Simulation summary

According to PBE, TiZrHf2O8 (Pmm2) (-1% biaxial strain in the (001) plane) has a CBM effective mass of 1.41 m_0.